Simulation summary

| Compound | Symmetry | Case | Method | Remark | Result |
|---|---|---|---|---|---|
| monoclinic HfO2 | P21/c | Bi on Hf's site, charge 0, spin 1/2, about C1 symmetry, nucleus: O with 3 Hf at 2.15 to 2.22 Å, 1 Bi at 2.26 Å and 1 O at 2.47 Å, 2.26 Å from the atom with the most spin | r2SCAN on HSE06 geometries | this charge is never the stable one; in a test radical the isotropic part was over 25% off the all-electron value | ¹⁷O isotropic hyperfine coupling constant -59.6 MHz; ¹⁷O anisotropic HFCC A_aniso (A∥ = A_iso + 2A_aniso) -21.8 MHz |
| baddeleyite (O2Zr) | - | Si-O pair (Si_Zr–O_i), charge +1, spin 1/2, about C1 symmetry, nucleus: O with 1 O at 1.32 Å, 1 Si at 1.85 Å and 1 Zr at 2.71 Å, part of the defect and with the most spin | PBEsol on HSE06 geometries | - | ¹⁷O isotropic hyperfine coupling constant -22.0 MHz; ¹⁷O anisotropic HFCC A_aniso (A∥ = A_iso + 2A_aniso) -79.7 MHz; ∫(ρ↑ − ρ↓) dV over the atom's Voronoi cell 0.446 electrons |
| corundum (Al2O3) | - | Zn-Zr pair (Zn_Al–Zr_Al), charge +1, spin 1/2, about C1 symmetry, nucleus: O with 3 Al at 1.86 to 2.02 Å, with the most spin | PBEsol on HSE06 geometries | - | ¹⁷O isotropic hyperfine coupling constant -22.9 MHz; ¹⁷O anisotropic HFCC A_aniso (A∥ = A_iso + 2A_aniso) -74.5 MHz; oxygen-17 quadrupole coupling constant (QCC) -7.48 MHz; ∫(ρ↑ − ρ↓) dV over the atom's Voronoi cell 0.474 electrons |
| HfO4Zr | Pc | Ga-N pair (Ga_Hf–N_O), polar orthorhombic phase, Hf and Zr in alternate (001) planes, charge -1, spin 1/2, on the O site with 2 Hf and 1 Zr at a mean 2.11 Å, about C1 symmetry, nucleus: O with 1 Hf at 2.03 Å and 2 Zr at 2.03 to 2.13 Å, 2.91 Å from the atom with the most spin | HSE06 | this charge is never the stable one | ¹⁷O isotropic hyperfine coupling constant -6.80 MHz; ¹⁷O anisotropic HFCC A_aniso (A∥ = A_iso + 2A_aniso) -2.79 MHz; oxygen-17 quadrupole coupling constant (QCC) -0.92 MHz; asymmetry parameter η 0.83; ∫(ρ↑ − ρ↓) dV over the atom's Voronoi cell 0.016 electrons; s-projected spin magnetization within the atom's PAW sphere 0.001 electrons |
| β-Ga2O3 | C2/m | Li-Ti pair (Li_Ga–Ti_Ga), charge 0, spin 1/2, on the Ga site with 4 O at a mean 1.84 Å and the Ga site with 6 O at a mean 2.00 Å, about C1 symmetry, nucleus: O with 3 Ga at 1.85 to 2.00 Å, 2.51 Å from the atom with the most spin | DD-PBE0 on HSE06 geometries | - | ¹⁷O isotropic hyperfine coupling constant -32.1 MHz; ¹⁷O anisotropic HFCC A_aniso (A∥ = A_iso + 2A_aniso) -21.1 MHz; oxygen-17 quadrupole coupling constant (QCC) 3.63 MHz; ∫(ρ↑ − ρ↓) dV over the atom's Voronoi cell 0.118 electrons |